First-principles data

formula	symmetry	functional	remark	lattice thermal conductivity anisotropy ratio κ_max/κ_min at 600 K (BTE, HSE06)	phonon thermal conductivity κ_ph in the direction where it is lowest, from the Boltzmann equation with HSE06 at 600 K [W m-1 K-1]	directionally averaged HSE06 κ_L at 600 K [W m-1 K-1]
triclinic CrCaP₂O₇	P-1, triclinic	Boltzmann equation in the hybrid HSE06	without scattering by spins	1.52	1.67	2.2